Compound; Symmetry; Method; DOS within ~0.2 eV of E_F [states/eV per atom]; Fermi velocity averaged over the Fermi surface [10⁵ m/s]; ħω_p (directional average) [eV]; Unscreened plasma energy in the basal plane [eV]; Intraband plasma energy for polarisation parallel to the c axis [eV]; ρ_0λ averaged over transport directions [10⁻¹⁶ Ω m²]
Zr2N; P-3m1; GGA-PBEsol; 1.011; 2.574; 4.056; 3.945; 4.270; 9.201